Computed values

formula	space group	functional	result
defect chalcopyrite CdIn2Te4	I-4	AM05	heat of formation -0.35 eV per atom
inyoite (CaB3O3(OH)5·4H2O)	-	MS2	G_iso 15.1 GPa; E (polycrystalline average) 38.4 GPa; orientation-averaged Poisson's ratio 0.271; elastic stiffness coefficient c11 54.7 GPa; elastic stiffness coefficient c12 16.4 GPa; elastic stiffness coefficient c13 17.3 GPa